First-principles data

r2SCAN ΔSCF on r2SCAN+rVV10 geometries predicts that a Br atom (bonded to Si of the surface) of reacted HBr (split into Br (on Si) and H (on N)) on bare (10-10) face of beta-Si3N4 (surface coverage 0.76 nm⁻²) (remark: its lab check passed, but had no case like this; other products may be lower) has a core-level Br 3d5/2 binding energy (from the vacuum level of the adsorbate-free surface, calibrated to one measured line) of 75.53 eV.